DFT results

1. SnF3(111) [Fm-3m] grown on magnesium silicide (111) [Fm-3m]: r2SCAN+rVV10 separation work 1.16 J/m², shortest nearest-neighbour distance across the interface 1.93 angstrom, dipole potential step across the interface 1.08 eV
2. rubidium iodate (11-20) [R3m] grown on lead selenide (110) [Fm-3m]: r2SCAN+rVV10 separation work 0.60 J/m², shortest nearest-neighbour distance across the interface 2.88 angstrom, dipole potential step across the interface -0.76 eV